DFT results

r2SCAN+rVV10 predicts that the reaction Y-O + NH3 → Y-NH2 + H-O of one molecule with one Y-O bond in amorphous phase of Y2O3 (at one 2.16 Å bond picked as typical, with the attacked Y bonded to 6 O, and the leaving O to 4 Y at angles of 87°, 100° and 105° to the bond) (remark: a learned potential made the glass; other bonds change too; the attacked bond doesn't fully break; includes a lasting rearrangement of the glass; includes a settling of the glass itself) has a zero-point energy correction to the reaction energy (relative to the free gas and the empty glass) of 0.07 eV.